Relaxed structures from a DFT study of an ordered monolayer of the thiol C6HF5S (R-SH → RS* + ½ H2, R = pentafluorophenyl) on bare Ni(111)

They can include metastable forms, forms that only their symmetry keeps from distorting, and reference structures, such as a clean host or a free molecule. Many lattices were held, and may come from another functional. Learned potentials proposed many of the starting structures, and made any amorphous part.

A slab (12 C, 10 F, 40 Ni and 2 S atoms, net moment 24.9 μB), relaxed in rev-vdW-DF2 with the first 20 atoms held:
64
Lattice="1.2251 10.61 0 -4.9006 0 0 0 0 30" pbc="T T F"
Ni -2.45 1.415 1
Ni 0 1.415 1
Ni -3.675 3.537 1
Ni -1.225 3.537 1
Ni -2.45 5.659 1
Ni 0 5.659 1
Ni -3.675 7.781 1
Ni -1.225 7.781 1
Ni -2.45 9.903 1
Ni 0 9.903 1
Ni -3.675 0.707 3.001
Ni -1.225 0.707 3.001
Ni -2.45 2.829 3.001
Ni 0 2.829 3.001
Ni -3.675 4.951 3.001
Ni -1.225 4.951 3.001
Ni -2.45 7.073 3.001
Ni 0 7.073 3.001
Ni -3.675 9.195 3.001
Ni -1.225 9.195 3.001
Ni -3.685 2.124 5.029
Ni -1.233 2.118 5.006
Ni -2.457 4.242 5.016
Ni -0.003 4.242 5.019
Ni -3.672 6.36 5.019
Ni -2.443 8.485 5.019
Ni 0.002 8.483 5.016
Ni -1.234 10.601 5.016
Ni 1.215 10.595 5.043
Ni -1.221 6.358 5.053
Ni -2.456 1.41 7.008
Ni -0.033 1.413 7.014
Ni -1.235 3.496 7.005
Ni -3.662 7.781 6.983
Ni -3.683 3.451 7.073
Ni -2.396 5.667 7.059
Ni -0.022 5.65 7.071
Ni -1.192 7.725 7.055
Ni -0.005 9.913 7.087
Ni -2.514 9.964 7.07
S -3.617 4.903 8.635
S -1.314 9.167 8.674
F -3.961 7.815 10.153
C -0.63 9.607 10.264
F -0.385 3.124 10.392
C -3.449 4.653 10.378
F -3.407 0.795 10.523
F -1.596 6.157 10.506
C 0.385 8.839 10.844
C -2.407 0.03 11.029
C -4.322 3.8 11.064
C -2.478 5.336 11.121
C 0.846 9.094 12.13
C -1.972 0.285 12.325
C -4.235 3.635 12.44
C -2.381 5.18 12.499
F -3.064 8.343 12.664
C 0.279 10.127 12.878
F -2.554 1.254 13.062
F -0.193 2.817 13.084
C -3.262 4.326 13.164
F -1.433 5.844 13.196
F 0.707 10.367 14.128
F -3.172 4.164 14.492

A slab (12 C, 10 F, 40 Ni and 2 S atoms, net moment 25 μB), relaxed in rev-vdW-DF2 with the first 20 atoms held:
64
Lattice="-7.3508 -4.244 0 1.2251 -6.366 0 0 0 30" pbc="T T F"
Ni -6.126 -9.195 1
Ni -4.901 -7.073 1
Ni -2.45 -7.073 1
Ni -6.126 -4.951 1
Ni -3.675 -4.951 1
Ni -1.225 -4.951 1
Ni -4.901 -2.829 1
Ni -2.45 -2.829 1
Ni 0 -2.829 1
Ni -1.225 -0.707 1
Ni -6.126 -7.781 3.001
Ni -3.675 -7.781 3.001
Ni -4.901 -5.659 3.001
Ni -2.45 -5.659 3.001
Ni 0 -5.659 3.001
Ni -6.126 -3.537 3.001
Ni -3.675 -3.537 3.001
Ni -1.225 -3.537 3.001
Ni -2.45 -1.415 3.001
Ni 0 -1.415 3.001
Ni -4.897 -8.49 5.018
Ni -2.456 -8.486 5.019
Ni -6.119 -6.367 5.029
Ni -3.677 -6.37 5.016
Ni -1.224 -6.375 5.04
Ni -7.349 -4.249 5.021
Ni -4.908 -4.239 5.049
Ni -2.453 -4.246 5.002
Ni 0.004 -4.235 5.023
Ni -1.224 -2.119 5.011
Ni -6.145 -9.198 6.993
Ni -3.647 -4.943 7.003
Ni -1.219 -4.946 7
Ni -2.45 -2.855 6.992
Ni -4.946 -7.064 7.052
Ni -0.042 -7.06 7.068
Ni -2.409 -7.038 7.07
Ni -6.07 -4.94 7.074
Ni -4.888 -2.877 7.082
Ni -0.021 -2.864 7.064
S -3.639 -7.772 8.659
S 0.019 -1.434 8.692
F -1.98 -3.452 9.867
C 0.076 -2.288 10.267
C -3.34 -8.024 10.391
F -1.397 -6.631 10.388
F -5.3 -9.374 10.554
C -0.946 -3.147 10.69
F -5.205 -5.469 10.817
C -4.197 -8.844 11.134
C -2.253 -7.44 11.053
C -6.25 -6.253 11.178
C -0.962 -3.691 11.969
C -1.998 -7.706 12.395
F -1.987 -4.48 12.362
C -3.952 -9.124 12.473
C -6.257 -6.777 12.467
C 0.058 -3.379 12.868
F -0.923 -7.164 13.007
C -2.845 -8.557 13.107
F -6.023 -3.547 13.17
F -5.263 -6.479 13.33
F 0.036 -3.878 14.114
F -3.828 -2.449 14.401

A slab (12 C, 10 F, 40 Ni and 2 S atoms, net moment 25 μB), relaxed in rev-vdW-DF2 with the first 20 atoms held:
64
Lattice="1.2251 10.61 0 -4.9006 0 0 0 0 30" pbc="T T F"
Ni -2.45 1.415 1
Ni 0 1.415 1
Ni -3.675 3.537 1
Ni -1.225 3.537 1
Ni -2.45 5.659 1
Ni 0 5.659 1
Ni -3.675 7.781 1
Ni -1.225 7.781 1
Ni -2.45 9.903 1
Ni 0 9.903 1
Ni -3.675 0.707 3.001
Ni -1.225 0.707 3.001
Ni -2.45 2.829 3.001
Ni 0 2.829 3.001
Ni -3.675 4.951 3.001
Ni -1.225 4.951 3.001
Ni -2.45 7.073 3.001
Ni 0 7.073 3.001
Ni -3.675 9.195 3.001
Ni -1.225 9.195 3.001
Ni -3.677 2.126 5.027
Ni -1.226 2.115 5.006
Ni -2.449 4.241 5.011
Ni 0.004 4.244 5.021
Ni -3.672 6.362 5.019
Ni -1.216 6.363 5.048
Ni -2.448 8.485 5.017
Ni -0.002 8.487 5.018
Ni -1.227 10.602 5.014
Ni 1.223 10.597 5.042
Ni -2.45 1.422 7.006
Ni -0.004 1.422 7.008
Ni -1.224 3.497 7
Ni -2.42 5.644 7.03
Ni -3.681 7.772 6.985
Ni -3.672 3.476 7.078
Ni -0.027 5.641 7.082
Ni -1.235 7.713 7.056
Ni -2.494 9.938 7.065
Ni 0.038 9.949 7.076
S -1.242 9.184 8.621
S -3.741 4.869 8.713
F -3.382 7.77 10.217
F -2.882 2.439 10.328
C 0.48 4.269 10.251
F -1.057 6.088 10.341
C -1.518 9.258 10.367
F -0.92 0.166 10.659
C -3.879 3.156 10.904
C -0.524 4.984 10.911
C -2.526 8.498 10.972
C -0.679 10.013 11.195
C -4.317 2.774 12.167
C -0.991 4.601 12.163
C -2.679 8.466 12.351
C -0.824 9.995 12.576
F -3.749 1.725 12.797
C -0.433 3.492 12.799
F -1.973 5.304 12.771
F -3.655 7.72 12.914
C -1.826 9.219 13.159
F -1.23 0.118 13.357
F -0.856 3.132 14.021
F -1.977 9.205 14.492

A slab (12 C, 10 F, 48 Ni and 2 S atoms, net moment 29.6 μB), relaxed in rev-vdW-DF2 with the first 24 atoms held:
72
Lattice="-12.2514 4.244 0 -2.4503 -4.244 0 0 0 30" pbc="T T F"
Ni -4.901 -2.829 1
Ni -2.45 -2.829 1
Ni -11.026 -0.707 1
Ni -8.576 -0.707 1
Ni -6.126 -0.707 1
Ni -3.675 -0.707 1
Ni -1.225 -0.707 1
Ni -12.251 1.415 1
Ni -9.801 1.415 1
Ni -7.351 1.415 1
Ni -4.901 1.415 1
Ni -11.026 3.537 1
Ni -3.675 -3.537 3.001
Ni -9.801 -1.415 3.001
Ni -7.351 -1.415 3.001
Ni -4.901 -1.415 3.001
Ni -2.45 -1.415 3.001
Ni -13.477 0.707 3.001
Ni -11.026 0.707 3.001
Ni -8.576 0.707 3.001
Ni -6.126 0.707 3.001
Ni -3.675 0.707 3.001
Ni -12.251 2.829 3.001
Ni -9.801 2.829 3.001
Ni -6.119 -2.122 5.018
Ni -3.692 -2.121 5.042
Ni -1.228 -2.121 5
Ni -12.246 0.001 5.018
Ni -9.818 0.001 5.042
Ni -7.353 0 5.001
Ni -4.894 0.007 5.019
Ni -2.456 0.004 5.019
Ni -11.02 2.129 5.018
Ni -8.582 2.126 5.019
Ni -6.12 2.12 5.021
Ni -12.246 4.242 5.02
Ni -2.458 -2.829 7.002
Ni -8.584 -0.707 7.003
Ni -6.141 -0.685 6.989
Ni -1.215 -0.717 6.993
Ni -12.267 1.437 6.989
Ni -7.341 1.405 6.993
Ni -4.901 -2.832 7.099
Ni -3.654 -0.759 7.064
Ni -11.027 -0.71 7.098
Ni -9.78 1.363 7.064
Ni -4.927 1.479 7.066
Ni -11.053 3.601 7.066
S -3.897 0.571 8.754
S -10.021 2.693 8.753
F -1.386 -0.877 9.695
F -7.511 1.245 9.697
C -5.041 -3.062 9.837
C -11.167 -0.94 9.839
F -6.21 -1.018 10.181
C -1.539 0.354 10.249
F -12.337 1.104 10.179
C -7.663 2.477 10.249
C -5.188 -1.84 10.504
C -11.315 0.282 10.504
C -3.093 -3.511 11.241
C -9.221 -1.389 11.244
C -4.3 -1.439 11.497
C -10.43 0.682 11.5
F -8.234 -2.218 11.629
F -14.36 -0.098 11.627
C -3.242 -2.271 11.86
C -9.37 -0.148 11.862
F -4.448 -0.251 12.117
F -10.578 1.871 12.119
F -2.369 -1.878 12.807
F -8.502 0.242 12.813

A slab (12 C, 10 F, 48 Ni and 2 S atoms, net moment 28.2 μB), relaxed in rev-vdW-DF2 with the first 24 atoms held:
72
Lattice="-2.4503 8.488 0 -7.3508 0 0 0 0 30" pbc="T T F"
Ni -7.351 1.415 1
Ni -4.901 1.415 1
Ni -2.45 1.415 1
Ni -6.126 3.537 1
Ni -3.675 3.537 1
Ni -1.225 3.537 1
Ni -7.351 5.659 1
Ni -4.901 5.659 1
Ni -2.45 5.659 1
Ni -8.576 7.781 1
Ni -6.126 7.781 1
Ni -3.675 7.781 1
Ni -6.126 0.707 3.001
Ni -3.675 0.707 3.001
Ni -1.225 0.707 3.001
Ni -7.351 2.829 3.001
Ni -4.901 2.829 3.001
Ni -2.45 2.829 3.001
Ni -8.576 4.951 3.001
Ni -6.126 4.951 3.001
Ni -3.675 4.951 3.001
Ni -7.351 7.073 3.001
Ni -4.901 7.073 3.001
Ni -2.45 7.073 3.001
Ni -4.901 0.006 5.003
Ni -0.003 0.008 5.021
Ni -6.132 2.141 5.048
Ni -3.669 2.122 5.024
Ni -1.227 2.114 5.024
Ni -7.348 4.241 5.02
Ni -2.45 4.248 5.003
Ni -4.904 4.252 5.021
Ni -8.569 6.365 5.024
Ni -6.128 6.359 5.025
Ni -3.682 6.384 5.047
Ni -4.898 8.486 5.021
Ni -4.902 1.428 7.006
Ni -3.661 3.538 6.994
Ni -1.248 3.542 6.99
Ni -2.451 5.67 7.006
Ni -8.562 7.783 6.993
Ni -6.15 7.787 6.991
Ni -7.294 1.429 7.072
Ni -2.515 1.411 7.075
Ni -6.121 3.548 7.098
Ni -7.415 5.654 7.075
Ni -4.843 5.673 7.071
Ni -3.67 7.792 7.099
S -1.21 0.97 8.771
S -6.104 5.207 8.769
F -3.537 3.878 9.717
F -8.458 8.118 9.733
C -5.919 3.82 9.904
C -3.489 8.065 9.903
C -4.654 3.365 10.295
F -8.266 3.753 10.299
C -2.228 7.609 10.305
F -5.839 8.005 10.282
C -7.025 3.311 10.596
C -4.6 7.561 10.59
C -4.486 2.412 11.293
C -2.069 6.66 11.308
C -6.879 2.354 11.597
C -4.463 6.611 11.598
F -3.255 2.008 11.654
F -8.192 6.254 11.678
C -5.607 1.895 11.94
C -3.195 6.151 11.953
F -0.603 1.861 12.244
F -5.544 6.127 12.243
F -5.465 0.959 12.897
F -3.061 5.224 12.919

A slab (12 C, 10 F, 48 Ni and 2 S atoms, net moment 28.2 μB), relaxed in rev-vdW-DF2 with the first 24 atoms held:
72
Lattice="-2.4503 8.488 0 -7.3508 0 0 0 0 30" pbc="T T F"
Ni -7.351 1.415 1
Ni -4.901 1.415 1
Ni -2.45 1.415 1
Ni -6.126 3.537 1
Ni -3.675 3.537 1
Ni -1.225 3.537 1
Ni -7.351 5.659 1
Ni -4.901 5.659 1
Ni -2.45 5.659 1
Ni -8.576 7.781 1
Ni -6.126 7.781 1
Ni -3.675 7.781 1
Ni -6.126 0.707 3.001
Ni -3.675 0.707 3.001
Ni -1.225 0.707 3.001
Ni -7.351 2.829 3.001
Ni -4.901 2.829 3.001
Ni -2.45 2.829 3.001
Ni -8.576 4.951 3.001
Ni -6.126 4.951 3.001
Ni -3.675 4.951 3.001
Ni -7.351 7.073 3.001
Ni -4.901 7.073 3.001
Ni -2.45 7.073 3.001
Ni -4.901 0.004 5.002
Ni -0.005 0.007 5.019
Ni -6.134 2.139 5.046
Ni -3.67 2.121 5.024
Ni -1.229 2.115 5.024
Ni -7.349 4.24 5.02
Ni -4.906 4.249 5.021
Ni -2.453 4.248 5.005
Ni -8.571 6.364 5.023
Ni -6.128 6.358 5.021
Ni -3.683 6.383 5.047
Ni -4.898 8.485 5.019
Ni -4.905 1.425 7.005
Ni -3.665 3.535 7.001
Ni -1.255 3.543 6.993
Ni -2.456 5.668 7.009
Ni -8.565 7.784 6.989
Ni -6.151 7.787 6.99
Ni -7.301 1.428 7.071
Ni -2.517 1.407 7.072
Ni -6.126 3.542 7.101
Ni -7.42 5.657 7.068
Ni -4.847 5.664 7.069
Ni -3.674 7.787 7.101
S -1.211 0.962 8.77
S -6.133 5.243 8.76
F -8.414 8.145 9.681
F -3.74 3.654 9.786
C -6.122 3.8 9.84
C -3.444 8.04 9.874
F -1.138 3.901 10.068
C -9.52 7.595 10.245
C -4.923 3.244 10.306
F -5.783 7.932 10.288
C -7.303 3.385 10.464
C -4.536 7.495 10.56
C -1.982 6.612 11.209
C -4.897 2.299 11.323
C -7.3 2.444 11.488
F -8.091 6.219 11.55
C -4.37 6.504 11.523
F -3.732 1.791 11.758
C -3.089 6.047 11.838
C -6.093 1.892 11.914
F -1.102 2.046 12.06
F -5.435 5.972 12.157
F -2.924 5.071 12.749
F -6.083 0.959 12.885

A slab (12 C, 10 F, 48 Ni and 2 S atoms, net moment 27.2 μB), relaxed in rev-vdW-DF2 with the first 24 atoms held:
72
Lattice="-2.4503 8.488 0 -7.3508 0 0 0 0 30" pbc="T T F"
Ni -7.351 1.415 1
Ni -4.901 1.415 1
Ni -2.45 1.415 1
Ni -6.126 3.537 1
Ni -3.675 3.537 1
Ni -1.225 3.537 1
Ni -7.351 5.659 1
Ni -4.901 5.659 1
Ni -2.45 5.659 1
Ni -8.576 7.781 1
Ni -6.126 7.781 1
Ni -3.675 7.781 1
Ni -6.126 0.707 3.001
Ni -3.675 0.707 3.001
Ni -1.225 0.707 3.001
Ni -7.351 2.829 3.001
Ni -4.901 2.829 3.001
Ni -2.45 2.829 3.001
Ni -8.576 4.951 3.001
Ni -6.126 4.951 3.001
Ni -3.675 4.951 3.001
Ni -7.351 7.073 3.001
Ni -4.901 7.073 3.001
Ni -2.45 7.073 3.001
Ni -4.903 0.001 5.017
Ni -2.45 0.02 5.034
Ni -0.002 0.006 4.994
Ni -6.119 2.14 5.016
Ni -3.653 2.128 5.013
Ni -1.215 2.138 5.04
Ni -2.444 4.244 5.019
Ni -8.572 6.362 5.009
Ni -6.13 6.372 5.01
Ni -3.696 6.358 5.004
Ni -7.359 4.241 5.071
Ni -4.926 4.249 5.061
Ni -7.275 1.418 7.037
Ni -4.841 1.449 6.959
Ni -3.709 3.563 6.99
Ni -2.486 5.665 6.971
Ni -8.563 7.774 7.022
Ni -3.694 7.768 6.995
Ni -6.127 7.853 7.041
Ni -2.418 1.429 7.139
Ni -4.906 5.642 7.108
Ni -7.386 5.663 7.051
Ni -6.153 3.543 7.212
Ni -1.292 3.595 7.197
S -6.124 6.488 8.709
S -2.483 7.62 8.802
C -0.359 0.884 8.9
C -6.613 1.804 8.944
C -1.746 1.365 8.977
C -1.915 2.814 8.993
C -6.759 3.24 9.099
C -8.148 3.727 9.101
F -5.389 1.334 9.379
F -3.076 3.219 9.596
F -2.533 0.715 9.919
F -8.377 4.844 9.859
F -5.966 3.777 10.095
F -3.704 5.509 10.289
C -5.806 6.614 10.468
F -7.939 7.603 10.897
C -4.604 6.172 11.032
C -6.734 7.195 11.341
C -4.303 6.363 12.377
C -6.461 7.38 12.692
F -3.122 5.941 12.874
C -5.233 6.977 13.214
F -7.38 7.952 13.496
F -4.958 7.162 14.515

A slab (6 C, 5 F, 28 Ni and 1 S atoms, net moment 17.3 μB), relaxed in rev-vdW-DF2 with the first 14 atoms held:
40
Lattice="4.9006 4.244 0 -6.1257 2.122 0 0 0 30" pbc="T T F"
Ni -2.45 1.415 1
Ni 0 1.415 1
Ni -3.675 3.537 1
Ni -1.225 3.537 1
Ni 1.225 3.537 1
Ni 3.675 3.537 1
Ni 0 5.659 1
Ni -1.225 0.707 3.001
Ni -4.901 2.829 3.001
Ni -2.45 2.829 3.001
Ni 0 2.829 3.001
Ni 2.45 2.829 3.001
Ni -1.225 4.951 3.001
Ni 1.225 4.951 3.001
Ni -3.668 2.122 5.018
Ni -1.234 2.122 5.014
Ni 1.221 2.125 5.013
Ni 0.007 4.237 5.015
Ni 2.453 4.244 5.039
Ni -2.451 4.259 5.027
Ni -1.231 6.359 5.025
Ni 0.011 1.422 6.988
Ni -3.679 3.519 6.991
Ni -1.225 3.54 6.994
Ni -0.015 5.659 6.991
Ni -2.427 1.44 7.087
Ni 1.211 3.505 7.079
Ni 3.699 3.53 7.146
S 2.062 4.447 8.822
F -3.704 3.595 9.555
C 3.487 3.615 9.606
F -0.269 1.452 9.854
C -2.736 4.405 10.053
C -0.408 0.153 10.207
C -1.889 3.873 11.016
C -0.792 6.015 11.192
F -2.037 2.603 11.441
C -0.903 4.68 11.585
F -4.799 2.567 11.811
F -0.083 4.183 12.527

A slab (6 C, 5 F, 28 Ni and 1 S atoms, net moment 17.4 μB), relaxed in rev-vdW-DF2 with the first 14 atoms held:
40
Lattice="4.9006 4.244 0 -6.1257 2.122 0 0 0 30" pbc="T T F"
Ni -2.45 1.415 1
Ni 0 1.415 1
Ni -3.675 3.537 1
Ni -1.225 3.537 1
Ni 1.225 3.537 1
Ni 3.675 3.537 1
Ni 0 5.659 1
Ni -1.225 0.707 3.001
Ni -4.901 2.829 3.001
Ni -2.45 2.829 3.001
Ni 0 2.829 3.001
Ni 2.45 2.829 3.001
Ni -1.225 4.951 3.001
Ni 1.225 4.951 3.001
Ni 0.001 0.006 5.033
Ni -3.676 2.123 5.017
Ni -1.216 2.128 5.02
Ni 1.218 2.124 5.02
Ni 2.459 4.241 5.02
Ni -2.451 4.254 5.021
Ni 0.002 4.258 5.021
Ni -2.462 1.429 6.997
Ni -1.217 3.535 7.002
Ni 1.229 3.549 6.999
Ni -3.655 3.552 6.995
Ni 0.032 1.445 7.091
Ni 3.68 3.517 7.094
Ni 0.028 5.664 7.078
S -0.524 0.317 8.858
F -1.327 3.761 9.698
C -0.36 5.947 9.754
F 1.954 1.7 9.935
C -0.414 4.621 10.214
C -4.287 2.534 10.336
C 0.427 4.148 11.215
C -3.446 2.085 11.348
F 0.312 2.887 11.674
C 1.37 5.005 11.782
F -2.58 2.923 11.95
F 2.179 4.563 12.761

A slab (6 C, 5 F, 28 Ni and 1 S atoms, net moment 17.1 μB), relaxed in rev-vdW-DF2 with the first 14 atoms held:
40
Lattice="4.9006 4.244 0 -6.1257 2.122 0 0 0 30" pbc="T T F"
Ni -2.45 1.415 1
Ni 0 1.415 1
Ni -3.675 3.537 1
Ni -1.225 3.537 1
Ni 1.225 3.537 1
Ni 3.675 3.537 1
Ni 0 5.659 1
Ni -1.225 0.707 3.001
Ni -4.901 2.829 3.001
Ni -2.45 2.829 3.001
Ni 0 2.829 3.001
Ni 2.45 2.829 3.001
Ni -1.225 4.951 3.001
Ni 1.225 4.951 3.001
Ni -6.11 2.123 5.01
Ni -3.661 2.119 5.033
Ni -1.243 2.111 5.04
Ni 1.225 2.134 5.009
Ni -2.445 4.248 4.999
Ni 0.006 4.247 5.014
Ni 2.452 4.26 5.034
Ni 0.009 1.423 6.981
Ni -1.225 3.54 6.996
Ni 3.699 3.533 6.977
Ni -3.664 3.558 6.98
Ni 1.244 3.491 7.05
Ni -0.021 5.696 7.051
Ni -2.406 1.453 7.263
S 0.992 4.797 8.737
C -2.332 1.504 9.367
F 3.879 3.741 9.443
F -3.645 3.492 9.638
C -1.264 0.754 9.908
C -2.577 2.74 10.013
C -0.444 1.217 10.925
C -1.799 3.209 11.061
F -5.546 2.593 11.385
C -0.702 2.463 11.5
F -2.102 4.361 11.69
F 0.081 2.928 12.487
